Computed values

Ba-doped antipolar orthorhombic Pbca Hf$_{0.5}$Zr$_{0.5}$O$_{2}$ with 6.25% Ba on the cation sites and 3.12% charge-compensating O vacancies on the O sites, epitaxially strained to the (111) plane of the polar phase at 0% biaxial strain, in its own lowest-energy orientation, single Hf$_{15}$Zr$_{15}$Ba$_{2}$O$_{62}$ SQS by r²SCAN+rVV10 => Bader charge of Ba (average) 1.54 e, Bader charge of Hf (average) 2.72 e, Bader charge of Zr (average) 2.68 e, Bader charge of O (average) -1.35 e